First-principles data

Crystal & Symmetry & Theory & net spin moment [μ_B/atom] \\
\hline
CoRu5Al6 & Immm & r2SCAN & 0.0 \\
La2CoIr3P4 & P-4m2 & r2SCAN & 0.0 \\